Crystal, Symmetry, Functional, Density of states at the Fermi level [per eV per atom]
Ba₇RhAu₄, #8, DFT (r2SCAN), 0.68